DFT results

[HSE] CrAg8 [I4/mmm], (001) facet, 4.1 Å film: largest on-site spin moment = 4.394 μB